Computed values

1. CsRbK2MgAs2 (space group R3m): r²SCAN theoretical band gap 0.68 eV
2. Ba3CaSe4 (space group Pm-3m): GGA-PBEsol theoretical band gap 1.85 eV
3. Ru5Ag3 (space group Amm2): HSE theoretical band gap 0.00 eV
4. LuCuSi (space group P63/mmc): HSE (remark: without LO-TO splitting) highest zone-center phonon 339 cm-1